First-principles data

ordered InGa0.5Al0.5Se3 in #8 | MACE-MPA-0 (machine-learned potential) | formation energy -0.62 eV/atom
ErNdFe17 in #160 | DFT-PBE | formation energy 0.02 eV/atom
CaZnO2 in #187 | DFT-PBEsol | formation energy -2.09 eV/atom
AuCuNiSn in #31 | MACE-MPA-0 (machine-learned potential) | formation energy -0.06 eV/atom